* ScWC2 [P63/mmc]: r2SCAN meta-GGA ρ 9.48 g cm⁻³, energy relative to the most stable decomposition products 19 meV per atom, cohesive energy per atom 7.26 eV atom⁻¹, electronic density of states at the Fermi level N(EF) 0.74 per eV per atom
* Mo3(P2O7)2 [P-1]: r²SCAN+U ρ 3.86 g cm⁻³, energy relative to the most stable decomposition products 45 meV per atom
* LuZr₂As₃ [R3̄m]: r2SCAN meta-GGA ρ 7.60 g cm⁻³, energy relative to the most stable decomposition products 22 meV per atom, cohesive energy per atom 5.48 eV atom⁻¹, electronic density of states at the Fermi level N(EF) 0.36 per eV per atom
* HoPd₂Si [Pnma]: r2SCAN meta-GGA ρ 9.76 g cm⁻³, energy relative to the most stable decomposition products -6 meV per atom, electronic density of states at the Fermi level N(EF) 0.33 per eV per atom
* ordered Sn₀.₂Ge₀.₄Si₀.₄ [I4̄]: r²SCAN+rVV10 ρ 4.52 g cm⁻³, energy relative to the most stable decomposition products 56 meV per atom, cohesive energy per atom 4.19 eV atom⁻¹
* RhBO₃ [Pnma]: r2SCAN meta-GGA ρ 5.75 g cm⁻³, energy relative to the most stable decomposition products 75 meV per atom, cohesive energy per atom 5.71 eV atom⁻¹
* ordered Rb₀.₅Na₀.₅DyO₂ [R3̄m]: r2SCAN meta-GGA ρ 6.72 g cm⁻³, energy relative to the most stable decomposition products 7 meV per atom
* ThPd₃ [R3̄m]: r2SCAN meta-GGA ρ 12.36 g cm⁻³, energy relative to the most stable decomposition products -99 meV per atom, cohesive energy per atom 5.51 eV atom⁻¹, electronic density of states at the Fermi level N(EF) 0.22 per eV per atom
* Pt₅SnSb [P4/mmm]: r2SCAN meta-GGA ρ 16.40 g cm⁻³, energy relative to the most stable decomposition products 29 meV per atom, cohesive energy per atom 5.23 eV atom⁻¹, electronic density of states at the Fermi level N(EF) 0.42 per eV per atom
* BiVS₃ [Pnma]: r²SCAN+rVV10 ρ 5.72 g cm⁻³, energy relative to the most stable decomposition products 13 meV per atom, cohesive energy per atom 4.18 eV atom⁻¹
* chalcopyrite BeGeP₂: r2SCAN meta-GGA ρ 3.41 g cm⁻³, energy relative to the most stable decomposition products -41 meV per atom, cohesive energy per atom 3.95 eV atom⁻¹
* LaBi₆RuO₈(NO₃)₈ [Cm]: r²SCAN+rVV10 ρ 5.74 g cm⁻³, energy relative to the most stable decomposition products 106 meV per atom, cohesive energy per atom 4.09 eV atom⁻¹
* Tl₂Ba₅Mn₅(SO₄)₁₂ [P1]: r²SCAN+U ρ 4.03 g cm⁻³, energy relative to the most stable decomposition products 27 meV per atom
* LiMgZnBeScSe₅ [Pm]: r2SCAN meta-GGA ρ 4.28 g cm⁻³, cohesive energy per atom 3.85 eV atom⁻¹
* zinc metagermanate [P3̄1c]: r2SCAN meta-GGA ρ 6.19 g cm⁻³, cohesive energy per atom 4.51 eV atom⁻¹
* SrPd2As2 [I4/mmm]: r2SCAN meta-GGA ρ 7.52 g cm⁻³, energy relative to the most stable decomposition products 1 meV per atom, cohesive energy per atom 3.99 eV atom⁻¹, electronic density of states at the Fermi level N(EF) 0.37 per eV per atom